Simulation summary

Q: What does transition-state theory on r2SCAN+rVV10 give for H2 adsorbed on MoCl5-reacted AlN(0001) (N-H* → N-MoCl4*, HCl byproduct) with an initial termination of NH2 on 3/4 and NH3 on 1/4 of the top Al sites (lateral cell area 1.00 nm², under 10 Pa of gas) (remark: not checked against measurements; the polar slab has an unscreened field; the precursor's own reaction is doubtful)?
A: The log10 of the equilibrium fractional coverage by the intact molecule, ignoring reactions (250 °C) is -7.7.

Q: What does optB88-vdW//rev-vdW-DF2 give for the reaction Al(N(CH3)2)2(Me-amd)* → Al(N(CH3)2)(Me-amd)* + N(CH3)2* on Al-terminated θ-CuAl2(001) (Me-amd: N,N'-dimethylacetamidinate) (remark: this method puts whole depositions too far uphill)?
A: The reaction energy (each species adsorbed separately) is 0.21 eV.

Task: estimate the HSE06 on r2SCAN geometries result for an O atom (bonded to 1 In, 1 Ga and 1 Zn; 3.36 Å from the defect) at an O vacancy (charge +2; the missing O was bonded to 3 In; nearest metals In at 2.3 Å, In at 2.4 Å, In at 3.0 Å, Ga at 3.5 Å and In at 3.6 Å) in amorphous InGaZnO4 of low density (5.53 g/cm³) (remark: such values missed their lab check; a learned potential made the glass; includes a lasting rearrangement of the glass).
Answer: quadrupole coupling C_Q of ¹⁷O 5.72 MHz

Task: estimate the harmonic transition-state theory on r2SCAN+rVV10//rev-vdW-DF2 result for the elementary step SiCl3N(CH3)2* → SiCl2N(CH3)2* + Cl* at the Co/Si-terminated (110) surface of CoSi2 (remark: the same calculation in rev-vdW-DF2 missed its lab check on barriers).
Answer: log10 of the forward rate constant in s⁻¹ (200 °C) 7.3, log10 of the forward rate constant in s⁻¹ (300 °C) 7.9, log10 of the forward rate constant in s⁻¹ (400 °C) 8.4, log10 of the backward rate constant in s⁻¹ (300 °C, per site at unit coverages) -0.8 and log10 of the reaction probability per collision from the gas (300 °C) -2.9

Task: estimate the PBE0-D3(BJ) on r2SCAN+rVV10 geometries result for the reaction Si-CH3 + HF → Si-F + CH4 of one molecule with one Si-CH3 bond in porous organosilicate glass (SiCOH) with a CH3:Si ratio of 2:3 (Si27C18O45H54 model) (site selected as typical, Si–C distance 1.83 Å, first shell of 3 O and 1 C for the attacked Si, 3 H and 1 Si for the leaving C, Si–C–neighbor angles 110°, 110°, 112°) (remark: barely checked against measurements; the glass is a bond-switching model; probably about 0.2 eV too low, to judge by coupled cluster on molecules).
Answer: transition-state energy (relative to the free gas and the empty glass) 1.59 eV and activation barrier (from the molecule's lowest state beside the bond) 1.98 eV

Q: What does DD-r2SCAN give for substitutional Co on the Ge site (Co_Ge) in rutile GeO2 (most favourable atomic arrangement for each defect charge) (remark: not checked against measurements)?
A: The relaxation volume (charge -2, Fermi level at the valence band top) is 7.5 Å³ and the relaxation volume (charge -2, Fermi level at the conduction band bottom) is -9.2 Å³.

Task: estimate the PBE0-D3(BJ)/SMD//B3LYP-D4 with 12 explicit outer waters result for the aqueous half-reaction [Co(NH3)3(H2O)3]³⁺ + e⁻ ⇌ [Co(NH3)3(H2O)3]²⁺ (remark: the method's mean absolute error on like measurements is 0.19 V; a species may have a lower form).
Answer: standard reduction potential vs SHE 1.25 V

Q: What does r2SCAN+rVV10 give for bis(cyclopentadienyl)ruthenium adsorbed on a full inhibitor layer of bis(dimethylamino)dimethylsilane (bound by SiMe2(NMe2)2 + H* → SiC4H12N* + C2H7N; 0.7 per nm²) on methylated a-SiO2 slab modeling SiOCH, bearing 2.8 Si-CH3 groups and 1.4 OH groups per nm² (1.45 nm² periodic slab model) (remark: one patch of a glass that a learned potential made; the slab may have a lower form)?
A: The shortest distance from the molecule's H to the surface's O is 2.43 Å, the height of the precursor's Ru above the undisturbed layer's top heavy atom is 0.3 Å and the net Bader charge of the adsorbed molecule is 0.00 e.

Task: estimate the ωB97X-D3(BJ) result for the protolytic ligand substitution of AlF3(g) with CH3CH(CH3)OH(g) that produces Al(CH3CH(CH3)O)F2(g) and releases HF(g).
Answer: Al-O distance (new bond in the first product) 1.67 Å, Al-O Mayer bond order (new bond in the first product) 1.24, Hirshfeld charge on the Al in the first product 0.77 e, H-F distance (new bond in the second product) 0.93 Å and H-F Mayer bond order (new bond in the second product) 0.97

Q: What does scalar-relativistic MP2 give for a two-atom system of uncharged Ni and Ga in free space (lowest-energy state found, with respect to the isolated atoms) (remark: not checked against measurements)?
A: The interaction energy (0.25 Å apart) is 9039.4 eV, the interaction energy (0.3 Å apart) is 5886.0 eV, the interaction energy (0.7 Å apart) is 435.0 eV, the interaction energy (0.8 Å apart) is 259.0 eV, the interaction energy (0.9 Å apart) is 155.4 eV and the interaction energy (1 Å apart) is 94.32 eV.

Task: estimate the harmonic transition-state theory on optB88-vdW//rev-vdW-DF2 result for the surface reaction Si3H8(ads) + Cl(ads) → SiH3SiH2SiH2(ads) + HCl(ads) on Si-terminated TiSi(210) (lattice parameters b < c < a) (remark: the same calculation in rev-vdW-DF2 missed its lab check on barriers; an adsorbate has partly split; a lower path, on which other bonds change too, may exist).
Answer: log10 of the forward rate constant in s⁻¹ (200 °C, per site at unit coverages) -3.9, log10 of the forward rate constant in s⁻¹ (300 °C, per site at unit coverages) -0.9, log10 of the forward rate constant in s⁻¹ (400 °C, per site at unit coverages) 1.2 and log10 of the backward rate constant in s⁻¹ (300 °C, per site at unit coverages) 7.9

Q: What does RPBE give for LuNi2Si2 (I4/mmm) (remark: not checked against measurements)?
A: The electron-phonon coupling constant λ is 0.387, the transport electron-phonon coupling constant λ_tr (along a) is 0.428, the transport electron-phonon coupling constant λ_tr (along c) is 0.432 and the logarithmic average phonon energy ω_log is 19.1 meV.

Task: estimate the transition-state theory on rev-vdW-DF2//r2SCAN+rVV10 result for H2O adsorbed on a full inhibitor layer of (dimethylamino)trimethylsilane (bound by SiMe3(NMe2) → SiC5H14N* + ½ H2; 1.9 per nm²) on bare Ru(0001) surface (1.57 nm² periodic slab model) (remark: r2SCAN+rVV10 missed its lab check on layers' densities and losses).
Answer: log10 of the rate constant of molecular desorption in s⁻¹ (150 °C) 12.4

Q: What does PBE0-D3(BJ)//ωB97X-D3(BJ) give for the gas-phase dissociative ionization e⁻ + PtF4 → PtF3 + F⁺ + 2 e⁻ (remark: not checked against measurements)?
A: The thermochemical threshold energy at 0 K is 20.49 eV.

Q: What does PBE0-D3(BJ)//ωB97X-D3(BJ) give for the gas-phase dissociative ionization e⁻ + ZrH(NHMe)3 → ZrH(NHMe)2 + NHMe⁺ (rearranged) + 2 e⁻ (remark: not checked against measurements)?
A: The thermochemical threshold energy at 0 K is 10.05 eV.

Task: estimate the RPBE at r2SCAN's lattice result for F on O's site next to Si on Hf's site in HfSiO4 (I41/amd) (charge -1, C1 symmetry, local vibrational mode: the only one, mainly a stretch of Si-F, in a phonon gap) (remark: its lab check passed, but had no case like this).
Answer: harmonic wavenumber 808 cm-1

Task: estimate the transition-state theory on optB88-vdW//r2SCAN+rVV10 result for the reaction pyridine → C5H4N* + H* (by C-H scission) on Cu2O(100) model of the Cu native oxide, with 5.6 bridging OH sites per nm² (lateral cell area 1.43 nm², under 10 Pa of gas) (remark: r2SCAN+rVV10 missed its lab check on sticking probabilities).
Answer: Arrhenius activation energy of the reaction from the adsorbed state (250 °C) 1.55 eV, log10 of the rate constant of the reaction from the adsorbed state in s⁻¹ (250 °C) -2.2, log10 of the reverse rate constant in s⁻¹ (250 °C) 1.8 and log10 of the forward rate per site in s⁻¹, ignoring the reverse reaction (250 °C) -7.6

Q: What does r2SCAN ΔSCF on r2SCAN+rVV10 geometries give for a surface Si atom (bonded to 3 N, and to N of the adsorbate; 1.3 Å below the adsorbate-free surface's top heavy atom) beside intact adsorbed Zr(NMe2)4 on amorphous Si3N4 with NH2 and NH surface densities of 4.3 and 4.3 nm⁻², respectively (adsorbate coverage of 0.86 per nm²) (remark: its lab check passed, but had no case like this; one small patch, and a learned potential made the glass; the surface is metastable, as it has a lower form; partly dissociated, with a bond stretched by over 18%; a bond of the surface opens)?
A: The core-level Si 2p3/2 binding energy (from the vacuum level of the adsorbate-free surface, calibrated to one measured line) is 105.93 eV, the core-level Si 2p3/2 binding-energy shift (relative to the substrate's own line) is 0.70 eV, the initial-state part of the Si 2p3/2 shift (relative to the substrate's own line) is 0.63 eV and the final-state (screening) part of the Si 2p3/2 shift (relative to the substrate's own line) is 0.07 eV.

Q: What does r2SCAN meta-GGA give for a Zn atom (bonded to 5 O; 2.50 Å from the defect) at interstitial H (charge -1; as a hydroxyl; nearest metals Zn at 2.4 Å, Zn at 2.5 Å, In at 2.7 Å, Zn at 2.8 Å and Zn at 3.3 Å) in amorphous 1:1:2 indium-gallium-zinc oxide (remark: not checked against measurements; a learned potential made the glass; metals trap two of the electrons, and in HSE06 such forms are almost never as stable as charge +1; includes a lasting rearrangement of the glass; without the cell's charged background, about 0.2 eV higher per unit of positive charge; with the core hole its sign may differ)?
A: The initial-state Zn 1s binding-energy shift (relative to its element's mean in the defect-free film) is 0.21 eV and the initial-state Zn 1s binding-energy shift (relative to the same atom without the defect) is 0.17 eV.

Task: estimate the transition-state theory on optB88-vdW//r2SCAN+rVV10 result for bis(ethylbenzene)molybdenum adsorbed on a full inhibitor layer of butylphosphonic acid (bound by BuPO3H2 → PC4H10O3* + ½ H2; 5.9 per nm²), less one molecule per cell, on bare Mo(110) surface (lateral cell area 1.54 nm², under 10 Pa of gas) (remark: not checked against measurements; the reference layer relaxed to a lower form; with estimated vibrations).
Answer: log10 of the equilibrium fractional coverage by the intact molecule, ignoring reactions (250 °C) -8.1

Task: estimate the B2GP-PLYP-D3(BJ)//ωB97X-D3(BJ) result for the gas-phase dissociative electron attachment e⁻ + AlCl(SMe) → AlCl + SMe⁻ (remark: not checked against measurements).
Answer: thermochemical threshold energy at 0 K 0.07 eV

Task: estimate the PBE0-D3(BJ)/SMD//B3LYP-D4 with no outer waters result for the aqueous conversion of [Ti(C9H6NO)(OH)3(H2O)] (distorted octahedral, singlet, ligand bound by 1 phenolic O and 1 ring N) to [Ti(C9H6NO)(OH)3] (trigonal bipyramidal, singlet, ligand bound by 1 phenolic O and 1 ring N) (balanced by liquid water; ligand, in any protonation state: 8-hydroxyquinolinate) (remark: not checked against measurements).
Answer: standard Gibbs energy change at 25 °C -3.4 kJ/mol

Q: What does LC-ωPBE-D3(BJ)/SMD//B3LYP-D4 give for the aqueous cleavage of the Si-O bond of Si(OSiH3)2(OH)-OSiH3 (a cluster model of SiO2) by water (helped by NH3) (3 further explicit waters, etchant at 1 mol/L, associative path) (remark: this method missed its lab check)?
A: The Gibbs energy of the reactant complex relative to the separated reactants (25 °C) is 11.9 kJ/mol, the Gibbs energy of the first transition state relative to the separated reactants (Si-O forms and H transfer, 25 °C) is 56.7 kJ/mol, the Gibbs energy of the intermediate relative to the separated reactants (adduct, 25 °C) is 33.1 kJ/mol, the Gibbs energy of the second transition state relative to the separated reactants (Si-O breaks, 25 °C) is 59.0 kJ/mol and the Gibbs energy of the product complex relative to the separated reactants (25 °C) is 20.6 kJ/mol.

Task: estimate the rev-vdW-DF2 result for cyclo-CH2CH2CH2CH2CH2 adsorbed on Rh(111) (remark: this method missed its lab check).
Answer: adsorption energy (negative if bound) -0.64 eV and formation energy (against CH4(g) and H2(g)) 2.82 eV

Q: What does HSE06 on r2SCAN geometries give for a Ga atom (neighbours O at 1.86, 1.87, 1.87 and 1.88 Å; nearest metal Ga at 2.88 Å; 2.31 Å from the defect) at an O vacancy (charge +2; the missing O was bonded to 2 Ga and 1 Zn; nearest metals Zn at 2.2 Å, Ga at 2.3 Å, Ga at 2.3 Å, Ga at 3.0 Å and Ga at 3.2 Å) in amorphous 1:2:1 indium-gallium-zinc oxide (remark: such values missed their lab check; a learned potential made the glass)?
A: The quadrupole coupling C_Q of ⁷¹Ga is 10.1 MHz and the field-gradient asymmetry η is 0.33.

Task: estimate the r2SCAN meta-GGA result for an In atom (bonded to 5 O at 2.09 to 2.32 Å) in a-InZnO (In:Zn = 1:3) (defect-free, melt-quenched sample 2) (remark: such values missed their lab check, which had only other elements; a learned potential made the glass).
Answer: quadrupole coupling C_Q of ¹¹⁵In -224 MHz and field-gradient asymmetry η 0.13

Task: estimate the transition-state theory on optB88-vdW//r2SCAN+rVV10 (no better than guessing on published processes) result for the initial uptake of tetrakis(dimethylamido)hafnium after the inhibitor bis(dimethylamino)dimethylsilane (100 Pa; a full layer wherever it stays) on bare W(110) versus hydroxylated monoclinic ZrO2(-111), with 4.5 bridging OH per nm² (partial pressure of the precursor: 10 Pa) (remark: r2SCAN+rVV10 missed its lab check on sticking probabilities; first steps on ideal surfaces, not a film's selectivity; this approach missed its lab check on selectivity; uptake on W(110) may be too high; uptake on ZrO2 may be too low).
Answer: log10 of the uptake rate on W(110) over that on ZrO2 (150 °C) 32.3 and log10 of the uptake rate on W(110) over that on ZrO2 (250 °C) 26.4

Q: What does PBEsol ΔSCF on r2SCAN+rVV10 geometries give for an N atom (in C6H18N3Zr; bonded to 2 C and Zr) of the adsorbed product of the step O-H* + Zr(NMe2)4 → O-Zr(NMe2)3* + HNMe2 on hydroxylated (-111) surface of monoclinic ZrO2 with 4.5 bridging OH groups per nm² (adsorbate coverage of 0.75 per nm²) (remark: its lab check passed, but had no case like this; the product may have lower forms)?
A: The core-level N 1s binding energy (from the vacuum level of the adsorbate-free surface, calibrated to one measured line) is 402.47 eV.

Task: estimate the transition-state theory on HSE06-D3(BJ)//r2SCAN+rVV10 with a ωB97M-V cluster correction result for the etch step (*Ge)SiCl3 → *GeCl + SiCl2(g) (SiCl2 leaving; once the site has reacted with 2 Cl2) on Si0.5Ge0.5(100)-(2×1), with one Cl on each dimer atom (at the Si that starts bonded to Cl at 2.07, Cl at 2.07, Cl at 2.08, Cl at 2.69 and Ge at 2.55 Å, whose 2.07 Å bond breaks, whose 2.55 Å bond breaks, 1.22 nm² cell) (remark: r2SCAN+rVV10 missed its lab check on barriers; includes the strain of a crowded layer; one random arrangement of the alloy).
Answer: log10 of the rate constant of crossing the barrier in s⁻¹ (25 °C) -6.8, log10 of the rate constant of crossing the barrier in s⁻¹ (250 °C) 1.8 and log10 of the rate constant of crossing the barrier in s⁻¹ (600 °C) 6.5

Q: What does ωB97X-D3(BJ) give for gaseous CH2Br (name: bromomethyl radical)?
A: The harmonic wavenumber (mode 1 of 6 in ascending order) is 196 cm-1, the harmonic wavenumber (mode 2 of 6 in ascending order) is 737 cm-1, the harmonic wavenumber (mode 3 of 6 in ascending order) is 940 cm-1, the harmonic wavenumber (mode 4 of 6 in ascending order) is 1403 cm-1, the harmonic wavenumber (mode 5 of 6 in ascending order) is 3202 cm-1 and the harmonic wavenumber (mode 6 of 6 in ascending order) is 3353 cm-1.

Task: estimate the r2SCAN with HSE06 band edges result for interstitial W (W_i) in anatase TiO2 (No. 141) (remark: a lower state may be missing; an unsure finite-size correction; a charge may not be stable).
Answer: zero phonon line (hole capture at charge +5) 2.49 eV, relaxation energy (hole capture at charge +5) 1.22 eV, mean phonon energy (hole capture at charge +5) 59 meV, classical barrier to nonradiative capture (hole capture at charge +5) 0.33 eV and emission width at 300 K (hole capture at charge +5) 0.70 eV

Q: What does HSE06 hybrid DFT give for an O vacancy with added NH near the a-HfO2/a-In3GaZn2O8 interface (at a depth of 0.5 Å in amorphous In3GaZn2O8 from interface 1) (remark: one site in one model; shallow levels aren't counted; the passivant doesn't stay bonded at the defect; includes a wider rearrangement of the stack)?
A: The stable charge with the Fermi level at the VBM of amorphous In3GaZn2O8 is 4 e and the stable charge with the Fermi level at the CBM of amorphous In3GaZn2O8 is 0.00 e.